Calculated properties

Crystal & Case & Theory & Remark & Reaction barrier referenced to the separately adsorbed reactants [eV] \\
\hline
the reaction H2O* + O* → 2 OH* on Mo/Si-terminated tetragonal MoSi2(110) & - & rev-vdW-DF2 & this method missed its lab check; a lower minimum lies just before the saddle & 0.27 \\
CH$_{3}$CH$_{2}$OH* + I* -> CH$_{3}$CH$_{2}$O* + HI* on Mo (110) & - & r2SCAN+rVV10//rev-vdW-DF2 & the same calculation in rev-vdW-DF2 missed its lab check & 1.34 \\
cyclo[C(CH$_{2}$CH$_{3}$)(O)CHCHCHCH](ads) + O(ads) → cyclo[C(CH$_{2}$CH$_{3}$)(O)CHCCHCH](ads) + OH(ads) on Ir(211) & - & RPBE//rev-vdW-DF2 & - & 2.31 \\
SiH$_{4}$* + Br* -> SiH$_{3}$* + HBr* step on the Si-terminated TaSi$_{2}$(10$\bar{1}$2) slab & - & r2SCAN+rVV10//rev-vdW-DF2 & the same calculation in rev-vdW-DF2 missed its lab check; only an estimate, as no saddle converged & 1.79 \\
reaction Ru(dmbd)(CO)3* + O* → Ru(CO)3* + CH3C(CH2)C(CH2)(CH3)O* on Ru(0001) & dmbd: 2,3-dimethylbutadiene & r2SCAN+rVV10//rev-vdW-DF2 & the same calculation in rev-vdW-DF2 missed its lab check; a ligand is bound by another atom than usual; only an estimate, as no saddle converged & 2.40 \\
CH$_{2}$C(O)CHCHCHCH* + O* -> CH$_{2}$C(O)CHCCHCH* + OH* on Rh (111) & - & rev-vdW-DF2 & this method missed its lab check & 1.51 \\
reaction of adsorbed Ta(NH)Br with adsorbed H to form adsorbed Ta(NH) and HBr on the N-terminated (10$\bar{1}$1) surface of ε-TaN & - & RPBE//rev-vdW-DF2 & only an estimate, as no saddle converged; the top lies below the separated reactants or products & 2.93 \\
elementary step Al(CH3)3* + RuCl4* → Al(CH3)3Cl* + RuCl3* on Al-terminated RuAl(100) & - & RPBE//rev-vdW-DF2 & close to its periodic image, so may depend on the cell's size; further bonds break past the saddle & 0.98 \\